Calculated properties

Within r2SCAN, alpha-cristobalite SiO$_2$ [P4$_1$2$_1$2, #92] is found to have a relative total energy (C2221 phase taken as zero) of -0.76 meV/atom.